formula & space group & system & theory & remark & result \\
\hline
NiV$_4$(PO$_4$)$_6$ & P-1 & temperature: 300 & r2SCAN+U & without scattering by spins & phonon thermal conductivity κ$_{ph}$ in the direction where it is highest, from the Boltzmann equation with r2SCAN+U at 300 K 4.24 W/(m K); directionally averaged isotopically pure lattice thermal conductivity κ$_{lat}$ at 300 K from the Boltzmann transport equation with r²SCAN+U 3.45 W/(m K); BTE-calculated LTC along the a axis at 300 K using r2SCAN+U 3.40 W/(m K); lattice contribution to the thermal conductivity along b at 300 K (Peierls–Boltzmann equation, r2SCAN with a Hubbard U correction) 2.89 W/(m K); c-axis lattice thermal conductivity at 300 K from the Boltzmann transport equation with r2SCAN+U 3.49 W/(m K) \\
LaMoO$_3$ & Pnma & temperature: 300 & r2SCAN+U & without scattering by spins & phonon thermal conductivity κ$_{ph}$ in the direction where it is highest, from the Boltzmann equation with r2SCAN+U at 300 K 5.43 W/(m K); directionally averaged isotopically pure lattice thermal conductivity κ$_{lat}$ at 300 K from the Boltzmann transport equation with r²SCAN+U 5.31 W/(m K); BTE-calculated LTC along the a axis at 300 K using r2SCAN+U 5.29 W/(m K); lattice contribution to the thermal conductivity along b at 300 K (Peierls–Boltzmann equation, r2SCAN with a Hubbard U correction) 5.06 W/(m K); c-axis lattice thermal conductivity at 300 K from the Boltzmann transport equation with r2SCAN+U 5.43 W/(m K) \\
MnVO$_4$ & C2/c & temperature: 300 & r2SCAN+U & without scattering by spins & phonon thermal conductivity κ$_{ph}$ in the direction where it is highest, from the Boltzmann equation with r2SCAN+U at 300 K 11.38 W/(m K); directionally averaged isotopically pure lattice thermal conductivity κ$_{lat}$ at 300 K from the Boltzmann transport equation with r²SCAN+U 8.17 W/(m K); BTE-calculated LTC along the a axis at 300 K using r2SCAN+U 9.58 W/(m K); lattice contribution to the thermal conductivity along b at 300 K (Peierls–Boltzmann equation, r2SCAN with a Hubbard U correction) 8.63 W/(m K); c-axis lattice thermal conductivity at 300 K from the Boltzmann transport equation with r2SCAN+U 5.78 W/(m K) \\
MgBr$_2$ & P-3m1 & temperature: 300 & r2SCAN+U+rVV10 & - & phonon thermal conductivity κ$_{ph}$ in the direction where it is highest, from the Boltzmann equation with r2SCAN+U at 300 K 6.20 W/(m K); directionally averaged isotopically pure lattice thermal conductivity κ$_{lat}$ at 300 K from the Boltzmann transport equation with r²SCAN+U 4.49 W/(m K); Γ$_{4ph}$/Γ$_{total}$ of heat-carrying phonons at 300 K (r2SCAN+U, BTE) 9.2 %; mean free path at which the normalized cumulative κ$_{ph}$ reaches 0.5 at 300 K in r²SCAN+U BTE calculations 17.3 nm; BTE-calculated LTC along the a axis at 300 K using r2SCAN+U 6.20 W/(m K); lattice contribution to the thermal conductivity along b at 300 K (Peierls–Boltzmann equation, r2SCAN with a Hubbard U correction) 6.20 W/(m K) \\